Simulation summary

r2SCAN+U gives GaO$_8$V$_3$Zn$_2$ (R$\bar{3}$) (at 300 K) a frequency below which heat is carried in 100 nm grains (50%) of 102 cm-1 and a frequency below which heat is carried in 100 nm grains (90%) of 237 cm-1.

r2SCAN+rVV10 predicts that 1T-PtS$_2$ (at 300 K) has a frequency below which heat is carried in 100 nm grains (50%) of 98 cm-1 and a frequency below which heat is carried in 100 nm grains (90%) of 158 cm-1.

r2SCAN+rVV10 gives As$_4$Sr$_3$ (Fdd2) (at 300 K) a frequency below which heat is carried in 100 nm grains (50%) of 45 cm-1 and a frequency below which heat is carried in 100 nm grains (90%) of 100 cm-1.

r2SCAN+rVV10 gives Cs$_2$LiNbS$_4$ (P$\bar{1}$) (at 300 K) a frequency below which heat is carried in 100 nm grains (50%) of 28 cm-1 and a frequency below which heat is carried in 100 nm grains (90%) of 69 cm-1.

r2SCAN+U gives MnO$_{24}$P$_6$Zr$_4$ (R$\bar{3}$) (at 300 K) a frequency below which heat is carried in 100 nm grains (50%) of 63 cm-1 and a frequency below which heat is carried in 100 nm grains (90%) of 258 cm-1.

DFT-r2SCAN gives YOF (Pnma) (at 600 K) a frequency below which heat is carried in 100 nm grains (50%) of 115 cm-1 and a frequency below which heat is carried in 100 nm grains (90%) of 431 cm-1.

r2SCAN+rVV10 gives PRhS$_4$ (P$\bar{1}$) (at 600 K) a frequency below which heat is carried in 100 nm grains (50%) of 63 cm-1 and a frequency below which heat is carried in 100 nm grains (90%) of 165 cm-1.

DFT-r2SCAN gives CaNb$_4$O$_{11}$ (P6$_3$22) (at 300 K) a frequency below which heat is carried in 100 nm grains (50%) of 76 cm-1 and a frequency below which heat is carried in 100 nm grains (90%) of 313 cm-1.

DFT-r2SCAN gives F$_6$K$_2$Pt (P$\bar{3}$m1) (at 300 K) a frequency below which heat is carried in 100 nm grains (50%) of 48 cm-1 and a frequency below which heat is carried in 100 nm grains (90%) of 223 cm-1.

DFT-r2SCAN predicts that BHO$_4$Zn$_2$ (P2$_1$) (at 300 K) has a frequency below which heat is carried in 100 nm grains (50%) of 52 cm-1 and a frequency below which heat is carried in 100 nm grains (90%) of 110 cm-1.

r2SCAN+U gives BaCaFeF7 (P2/c) (at 300 K) a frequency below which heat is carried in 100 nm grains (50%) of 49 cm-1 and a frequency below which heat is carried in 100 nm grains (90%) of 290 cm-1.

r2SCAN+rVV10 gives MgIn2Se4 (R-3m) (at 600 K) a frequency below which heat is carried in 100 nm grains (50%) of 49 cm-1 and a frequency below which heat is carried in 100 nm grains (90%) of 86 cm-1.

DFT-r2SCAN gives Mg3HgO4 (Pmn21) (at 300 K) a frequency below which heat is carried in 100 nm grains (50%) of 172 cm-1 and a frequency below which heat is carried in 100 nm grains (90%) of 283 cm-1.

DFT-r2SCAN predicts that GaLi$_3$O$_5$Si (Pna2$_1$) (at 600 K) has a frequency below which heat is carried in 100 nm grains (50%) of 85 cm-1 and a frequency below which heat is carried in 100 nm grains (90%) of 219 cm-1.

DFT-r2SCAN predicts that CoFS (P2/m) (at 600 K) has a frequency below which heat is carried in 100 nm grains (50%) of 106 cm-1 and a frequency below which heat is carried in 100 nm grains (90%) of 223 cm-1.

r2SCAN+U predicts that GaGeMoO6 (P42nm) (at 600 K) has a frequency below which heat is carried in 100 nm grains (50%) of 120 cm-1 and a frequency below which heat is carried in 100 nm grains (90%) of 279 cm-1.

r2SCAN+U predicts that Ba$_2$F$_{10}$Ni$_3$ (C2/m) (at 300 K) has a frequency below which heat is carried in 100 nm grains (50%) of 48 cm-1 and a frequency below which heat is carried in 100 nm grains (90%) of 255 cm-1.

DFT-r2SCAN gives F$_{12}$ORb$_2$Zr$_3$ (R$\bar{3}$m) (at 600 K) a frequency below which heat is carried in 100 nm grains (50%) of 68 cm-1 and a frequency below which heat is carried in 100 nm grains (90%) of 285 cm-1.

DFT-r2SCAN predicts that CuO$_8$P$_2$Sr$_2$ (C2/m) (at 600 K) has a frequency below which heat is carried in 100 nm grains (50%) of 71 cm-1 and a frequency below which heat is carried in 100 nm grains (90%) of 439 cm-1.

DFT-r2SCAN gives In7GeIrO8 (F-43m) (at 300 K) a frequency below which heat is carried in 100 nm grains (50%) of 52 cm-1 and a frequency below which heat is carried in 100 nm grains (90%) of 131 cm-1.

DFT-r2SCAN gives AlNa$_3$P$_2$ (Ibam) (at 300 K) a frequency below which heat is carried in 100 nm grains (50%) of 88 cm-1 and a frequency below which heat is carried in 100 nm grains (90%) of 291 cm-1.

DFT-r2SCAN gives SmBi2O4Cl (P4/mmm) (at 600 K) a frequency below which heat is carried in 100 nm grains (50%) of 68 cm-1 and a frequency below which heat is carried in 100 nm grains (90%) of 337 cm-1.

r2SCAN+U predicts that CoTeO4 (P21/c) (at 600 K) has a frequency below which heat is carried in 100 nm grains (50%) of 104 cm-1 and a frequency below which heat is carried in 100 nm grains (90%) of 241 cm-1.

r2SCAN+U+rVV10 gives CdCl2-type I$_2$Ni (at 300 K) a frequency below which heat is carried in 100 nm grains (50%) of 60 cm-1 and a frequency below which heat is carried in 100 nm grains (90%) of 95 cm-1.

DFT-r2SCAN predicts that GeZr$_3$ (P4$_2$/n) (at 300 K) has a frequency below which heat is carried in 100 nm grains (50%) of 69 cm-1 and a frequency below which heat is carried in 100 nm grains (90%) of 149 cm-1.

DFT-r2SCAN gives Y3(BO3)S3 (P-1) (at 600 K) a frequency below which heat is carried in 100 nm grains (50%) of 66 cm-1 and a frequency below which heat is carried in 100 nm grains (90%) of 172 cm-1.

DFT-r2SCAN gives AlCoRuTi (F$\bar{4}$3m) (at 600 K) a frequency below which heat is carried in 100 nm grains (50%) of 158 cm-1 and a frequency below which heat is carried in 100 nm grains (90%) of 280 cm-1.

DFT-r2SCAN gives CrNaSe$_2$ (R$\bar{3}$m) (at 300 K) a frequency below which heat is carried in 100 nm grains (50%) of 95 cm-1 and a frequency below which heat is carried in 100 nm grains (90%) of 161 cm-1.

r2SCAN+rVV10 predicts that SiTe (Cmc2$_1$) (at 600 K) has a frequency below which heat is carried in 100 nm grains (50%) of 68 cm-1 and a frequency below which heat is carried in 100 nm grains (90%) of 253 cm-1.

DFT-r2SCAN predicts that Ag$_2$O$_4$Te (C2/m) (at 600 K) has a frequency below which heat is carried in 100 nm grains (50%) of 108 cm-1 and a frequency below which heat is carried in 100 nm grains (90%) of 342 cm-1.

DFT-r2SCAN gives EuGa$_2$O$_8$Si$_2$ (P$\bar{3}$) (at 300 K) a frequency below which heat is carried in 100 nm grains (50%) of 57 cm-1 and a frequency below which heat is carried in 100 nm grains (90%) of 194 cm-1.

r2SCAN+rVV10 gives In$_2$Se$_4$Zn (P$\bar{4}$2m) (at 300 K) a frequency below which heat is carried in 100 nm grains (50%) of 45 cm-1 and a frequency below which heat is carried in 100 nm grains (90%) of 84 cm-1.